DFT results

1. rhombohedral GaF3, Cd_{Ga} center, substitution level 1/8: PBEsol+U net spin moment of the cell 1 μB, largest spin moment on one atom 0.150 μB
2. Al4HfTiO10 [Amm2], N substituting for O (next to 2 Al and 2 Hf), 10% N: r²SCAN net spin moment of the cell 0.984 μB
3. RbKAl2F8 [Cmmm], Ge substituting for Al, 1 in 4: GGA-PBEsol net spin moment of the cell 1 μB, largest spin moment on one atom 0.223 μB
4. ordered W0.5Mo0.5O3 [Cmm2], N_{O} center (site 3 of 4), doped with 4.17% nitrogen: GGA-PBE net spin moment of the cell 1 μB, largest spin moment on one atom 0.222 μB
5. ZrO2 [C2/m], Y_{Zr} center (site 2 of 2), doped with 25% yttrium: GGA-PBE net spin moment of the cell 1 μB, largest spin moment on one atom 0.226 μB
6. tetragonal scheelite BiVO4, Ge_{Bi} center, substitution level 1/4: r²SCAN net spin moment of the cell 1 μB
7. Al3GaSb3Bi [Pmm2], Sb_{Ga}⁰ center, supercell size: 32 atoms: GGA-PBEsol net spin moment of the cell 0.000 μB, largest spin moment on one atom 0.000 μB
8. Bi3SbSe3Te3, Ti substituting for Bi (site 1 of 3) in a sheet, 1 in 6: GGA-PBEsol (remark: doubtful: the moment doesn't fit the electron count, so bands are partly filled on this k-mesh) net spin moment of the cell 0.778 μB, largest spin moment on one atom 0.373 μB
9. K2PtBr4 [P4/mmm], Pt_{Br}⁰ center, +2.4% biaxial strain in the (001) plane of the ordered structure, 28-atom supercell: GGA-PBE net spin moment of the cell 1 μB, largest spin moment on one atom 0.589 μB
10. HfO2 [Pbca], N_{O} center (4-fold site), substitution level 1/32: GGA-PBEsol net spin moment of the cell 1 μB, largest spin moment on one atom 0.484 μB
11. GeBi2Te4, Bi_{Ge}⁰ center in a sheet, with +3% equibiaxial in-plane strain applied to a 28-atom cell: GGA-PBE (remark: doubtful: the moment doesn't fit the electron count, so bands are partly filled on this k-mesh) net spin moment of the cell 0.506 μB, largest spin moment on one atom 0.030 μB
12. K2SnAs2 [C2/c], Bi_{Sn} center, substitution level 1/6: r²SCAN net spin moment of the cell 1 μB, largest spin moment on one atom 0.105 μB